Computed values

- orthorhombic V3B4 (vanadium boride) (Immm, no. 71), +3% uniaxial strain along [001], other dimensions held: EV93 density of states within about 0.2 eV of the Fermi level 0.428 states/eV per atom